Computed values

We ran DFT-r2SCAN on ordered Sn₀.₁₂₅Si₀.₈₇₅ in R3m ((0001) biaxial strain, ε = -3%) and found that its volume is 20.8 Å³/atom.
We ran DFT-PBEsol on Cd₄MgS₄Se in R3m and found that its volume is 24.9 Å³/atom.
When AuNi3 in Pm-3m is calculated with DFT-PBEsol, the density of states within about 0.2 eV of the Fermi level is 1.679 states/eV per atom, the mean Fermi velocity is 1.950 10⁵ m/s, the spin polarisation near the Fermi level is -77.88 %, the shear modulus (Hill average) is 82.71 GPa, the Young's modulus (Hill average) is 219.6 GPa and the elastic constant C11 is 281.8 GPa.
We ran DFT (LDA) on tetradymite-type Sb₂SeTe₂ in R-3m (shear strain of +2.25% between the [1-100] and [0001] directions) and found that its lowest optical phonon at the zone centre (negative if imaginary) is 48.37 cm⁻¹.
When CrGe₄ in Im-3m is calculated with GAM, the net magnetic moment is 0.47 μB/atom.
We ran PET-OMat-S+D3(BJ) (machine-learned potential) on ordered Cs₀.₂₅K₀.₇₅H in I4/mmm and found that its formation energy is -0.25 eV/atom.
When YRu₂P₂ in I4/mmm (same cell size and shape as ScRu₂P₂) is calculated with AM05, the density of states within about 0.2 eV of the Fermi level is 0.360 states/eV per atom.
We ran PET-OMat-S (machine-learned potential) on KSrMgIn in F-43m and found that its lowest optical phonon at the zone centre (negative if imaginary) is 50.91 cm⁻¹.
We ran r²SCAN+D3(BJ) on I₈BrCl₃ in P1 ((100) biaxial strain, ε = -1.5%) (remark: without LO-TO splitting) and found that its highest zone-center phonon frequency is 313 cm-1.
We ran DFT-r2SCAN on InAl₃As₃P in P3m1 and found that its density is 3.978 g/cm³, its mean distance to the nearest neighbour is 2.452 Å, its lattice constant a is 4.040 Å, its lattice constant c is 13.33 Å and its mean distance from the P site to its 4 nearest neighbours is 2.426 Å.
We ran DFT-PBEsol on YIn₄N₅ in I-4m2 (remark: without LO-TO splitting) and found that its highest zone-center phonon frequency is 586 cm-1.
We ran PBEsol+DMFT on SrMnAs in P4/nmm (remark: not the ground state) and found that its largest lasting moment of a d shell in the paramagnet is 3.039 μB and its largest instantaneous moment of a d shell is 3.311 μB.